DFT results

With r²SCAN ΔSCF on r²SCAN+rVV10 geometries, we obtain for an O atom (bonded to H and C, and to Zn of the surface; donating an H bond to O) of intact adsorbed MeOH on hydroxylated (0001) surface of wurtzite ZnO with 5.6 bridging OH groups per nm² (coverage 0.92 per nm²) (remark: the slab has an unscreened polarization field; the slab's own field lowers the top's lines by roughly 0.2 eV against the substrate's; a bond of the surface opens) an O 1s core ionization energy (relative to the vacuum level of the surface with no adsorbate, calibrated using one experimental peak) of 536.01 eV, an O 1s binding energy shift relative to the substrate peak of 2.74 eV and an initial-state O 1s chemical shift referenced to the substrate signal of 1.24 eV.

With r²SCAN on PBEsol geometries, we obtain for substitutional W on the Rh site at the 1/2⟨110⟩ 60° dislocation in Rh (Fm-3m, cubic) (Burgers vector 1/2⟨110⟩, line along ⟨110⟩, glide plane (111), one defect per 8.0 Å of line) (remark: this method missed its lab check in other metals) a defect–dislocation binding energy, positive for attraction of 0.30 eV.